Formula & System & Functional & Remark & Result \\
\hline
one Ni atom on free-standing monolayer 1H-MoTe2 with one Te vacancy in the upper face & - & RPBE on r²SCAN+rVV10 geometries & not checked against measurements & activation energy for passing through the sheet from above, starting from the landing site 0.98 eV; ΔE‡ for upward passage through the sheet, relative to the landing site on the lower face 0.17 eV \\
single Rh atom on freestanding 1T-TiS$_2$ monolayer with one S vacancy in the top S layer & - & RPBE on r²SCAN+rVV10 geometries & not checked against measurements; a trap on the path costs more to leave & activation energy for passing through the sheet from above, starting from the landing site 1.02 eV; ΔE‡ for upward passage through the sheet, relative to the landing site on the lower face 1.54 eV \\
one Cs atom on free-standing graphene with a four-atom hole (one C and its three neighbours) & - & r²SCAN+rVV10 & not checked against measurements & activation energy for penetration of the sheet from the site where it lands 6.59 eV \\
one Rh atom on free-standing monolayer GaS with one S vacancy in the upper face & - & rev-vdW-DF2 on r²SCAN+rVV10 geometries & not checked against measurements; a trap on the path costs more to leave; from below, a trap on the path costs more to leave; leaving the opening costs more & activation energy for passing through the sheet from above, starting from the landing site 2.10 eV; ΔE‡ for upward passage through the sheet, relative to the landing site on the lower face 0.15 eV \\
one palladium atom on an unsupported 1T-PtS$_2$ monolayer with two sulfur vacancies, one on each side, at the closest possible distance & - & RPBE on r²SCAN+rVV10 geometries & not checked against measurements; the empty opening is metastable & activation energy for penetration of the sheet from the site where it lands 2.24 eV \\
single Ir atom on freestanding 1T-PtSe$_2$ monolayer with one Se vacancy in the top Se layer & - & rev-vdW-DF2 on r²SCAN+rVV10 geometries & not checked against measurements; may not be converged; from below, a trap on the path costs more to leave; assumes that the spin changes freely & activation energy for passing through the sheet from above, starting from the landing site 2.87 eV; ΔE‡ for upward passage through the sheet, relative to the landing site on the lower face 0.42 eV \\
one vanadium atom on a free-standing graphene sheet with a 21.8° tilt boundary of 5- and 7-membered carbon rings & - & r²SCAN+rVV10 & not checked against measurements; assumes that the spin changes freely & activation energy for penetration of the sheet from the site where it lands 4.54 eV \\
single Zn atom on freestanding 1H-WS$_2$ monolayer with two adjacent S column vacancies (four S atoms missing) & - & r²SCAN+rVV10 & not checked against measurements & activation energy for penetration of the sheet from the site where it lands 1.86 eV \\
one Li adatom on 2% biaxially tensile-strained free-standing monolayer 1H-MoS$_2$ with two S vacancies, one on each face, as near as they can be & - & RPBE on r²SCAN+rVV10 geometries & not checked against measurements; the path crosses beside the opening & activation energy for penetration of the sheet from the site where it lands 4.11 eV \\
one vanadium atom on an unsupported hexagonal BN monolayer with a 21.8° tilt boundary of five- and seven-membered rings, with B-B bonds & - & r²SCAN+rVV10 & not checked against measurements; assumes that the spin changes freely & activation energy for passing through the sheet from above, starting from the landing site 2.24 eV; ΔE‡ for upward passage through the sheet, relative to the landing site on the lower face 2.07 eV \\
one Pd atom on free-standing pristine monolayer h-BN, at 2% biaxial tension & - & RPBE on r²SCAN+rVV10 geometries & not checked against measurements & activation energy for penetration of the sheet from the site where it lands 6.87 eV \\
one Ti atom on free-standing graphene with a divacancy whose 4 rim atoms each carry one H & - & HSE06+rVV10 on r²SCAN+rVV10 geometries & not checked against measurements; leaving the opening costs more & activation energy for penetration of the sheet from the site where it lands 0.44 eV \\
one O atom on free-standing monolayer h-BN with a single N vacancy & the relaxed defect's two sides differ, and one is called the upper & HSE06-D3(BJ) on r²SCAN+rVV10 geometries & r2SCAN+rVV10 missed the one such barrier measured; only between two bound sites, not for getting free; leaving the opening costs more; partly strain, at r2SCAN+rVV10's lattice constant & barrier to pass through the sheet from where it lands (from above) 0.33 eV; barrier to pass through the sheet from where it lands (from below) 0.33 eV \\
one Sb atom on free-standing monolayer 1T-HfSe2 with one Se vacancy in the upper face & - & HSE06+rVV10 on r²SCAN+rVV10 geometries & not checked against measurements; may not be converged & activation energy for passing through the sheet from above, starting from the landing site 4.04 eV; ΔE‡ for upward passage through the sheet, relative to the landing site on the lower face 1.04 eV \\
single Mo atom on freestanding 1H-WS$_2$ monolayer with two adjacent S column vacancies (four S atoms missing) & - & r²SCAN+rVV10 & not checked against measurements; leaving the opening costs more & activation energy for penetration of the sheet from the site where it lands 2.12 eV; E$_b$ for penetration through the sheet, from the most stable site 2.20 eV \\
one Rh atom on free-standing monolayer h-BN with a single B vacancy, at 4% biaxial tension & - & r²SCAN+rVV10 & not checked against measurements; leaving the opening costs more & activation energy for penetration of the sheet from the site where it lands 1.52 eV \\
single Mo atom on free-standing monolayer 1H-MoS$_2$ doped with O at both S sites of one column & - & rev-vdW-DF2 on r²SCAN+rVV10 geometries & not checked against measurements; a trap on the path costs more to leave; assumes that the spin changes freely & activation energy for penetration of the sheet from the site where it lands 1.81 eV \\
Ag adatom on freestanding 1H-MoS$_2$ (monolayer) with one Mo atom substituted by Nb & - & r²SCAN+rVV10 & not checked against measurements & activation energy for penetration of the sheet from the site where it lands 7.10 eV \\
one Mo adatom on freestanding perfect 1H-WSe$_2$ monolayer with the in-plane lattice expanded by 2% biaxially & - & HSE06+rVV10 on r²SCAN+rVV10 geometries & not checked against measurements; the top is a crossing of two electronic states; a trap on the path costs more to leave; assumes that the spin changes freely & activation energy for penetration of the sheet from the site where it lands 0.82 eV \\
one Ni atom on suspended single-layer 1H-WSe$_2$ with one O substituting for Se on the upper side & - & rev-vdW-DF2 on r²SCAN+rVV10 geometries & not checked against measurements & activation energy for passing through the sheet from above, starting from the landing site 2.02 eV; ΔE‡ for upward passage through the sheet, relative to the landing site on the lower face 2.36 eV \\
single Re atom on freestanding pristine monolayer 1H-WS$_2$ & - & rev-vdW-DF2 on r²SCAN+rVV10 geometries & not checked against measurements; a trap on the path costs more to leave; assumes that the spin changes freely & activation energy for penetration of the sheet from the site where it lands 2.18 eV \\
single Pd atom on freestanding pristine monolayer 1H-MoSe$_2$ & - & HSE06+rVV10 on r²SCAN+rVV10 geometries & not checked against measurements & activation energy for penetration of the sheet from the site where it lands 3.15 eV \\
single Mo atom on unsupported graphene with a six-carbon hole (one ring) functionalized with F, one per rim atom on all 6 rim atoms & - & r²SCAN+rVV10 & not checked against measurements; a trap on the path costs more to leave; the highest hop lies on one face, not in the crossing & activation energy for penetration of the sheet from the site where it lands 0.96 eV \\
single K atom on freestanding monolayer 1H-WS$_2$ with one W and its six coordinating S atoms removed & - & RPBE on r²SCAN+rVV10 geometries & not checked against measurements; the empty opening is metastable; leaving the opening costs more & activation energy for penetration of the sheet from the site where it lands 1.53 eV \\
single Re adatom on a free-standing pristine 1T-PtSe$_2$ monolayer & - & RPBE on r²SCAN+rVV10 geometries & not checked against measurements; may not be converged; a trap on the path costs more to leave & activation energy for penetration of the sheet from the site where it lands 0.05 eV \\
one Bi atom on free-standing monolayer 1H-TaS2 with O in place of one S of the upper face & - & rev-vdW-DF2 & not checked against measurements & activation energy for passing through the sheet from above, starting from the landing site 4.88 eV; ΔE‡ for upward passage through the sheet, relative to the landing site on the lower face 4.96 eV \\
single Zr adatom on a free-standing pristine 1T-ZrS$_2$ monolayer & - & HSE06+rVV10 on r²SCAN+rVV10 geometries & not checked against measurements & activation energy for penetration of the sheet from the site where it lands 2.52 eV \\
single Mg atom on defective monolayer h-BN (free-standing, single B vacancy) & - & HSE06+rVV10 on r²SCAN+rVV10 geometries & not checked against measurements; leaving the opening costs more & activation energy for penetration of the sheet from the site where it lands 1.35 eV \\
one Zn atom on free-standing pristine monolayer 1T-ZrS2 & - & RPBE on r²SCAN+rVV10 geometries & not checked against measurements & activation energy for penetration of the sheet from the site where it lands 2.54 eV \\
one Au atom on suspended single-layer 1H-MoTe$_2$ with one O substituting for Te on the upper side & - & RPBE on r²SCAN+rVV10 geometries & not checked against measurements & activation energy for passing through the sheet from above, starting from the landing site 1.92 eV; ΔE‡ for upward passage through the sheet, relative to the landing site on the lower face 2.00 eV \\
single K atom on unsupported 1H-phase WSe$_2$ monolayer with a W vacancy and three of the Se atoms bonded to it also missing, cut from the upper face & - & HSE06+rVV10 on r²SCAN+rVV10 geometries & not checked against measurements & activation energy for passing through the sheet from above, starting from the landing site 2.44 eV; ΔE‡ for upward passage through the sheet, relative to the landing site on the lower face 2.39 eV \\
one lead adatom on free-standing graphene bearing a Stone-Wales defect & - & HSE06+rVV10 on r²SCAN+rVV10 geometries & not checked against measurements & activation energy for penetration of the sheet from the site where it lands 8.56 eV \\